Computed values

ordered Sc0.5In0.5N [#156], -3% biaxial strain in the (0001) plane by DFT-PBE => strain energy per atom 20.20 meV/atom, mean biaxial stress (tension positive) -7.293 GPa
Mg2SSe5Zn4 [#156], +1.6% biaxial strain in the (0001) plane by DFT-PBE => strain energy per atom 3.856 meV/atom, mean biaxial stress (tension positive) 1.568 GPa